First-principles data

Formula & Functional & Energy from the start [eV] \\
\hline
Si: the Si(001) surface with 4 O added, structure e2a0dd & PBEsol & -2.11 \\
HfO2: polar orthorhombic HfO2 with 1 N, 1 Y and 1 H added, and 1 Hf and 1 O removed, in charge state −1, structure e8d128 & PBEsol & -0.44 \\